* FeNi3 (P4/mmm), on the lattice of FePt3: PBEsol+DMFT computed bandgap 0.00 eV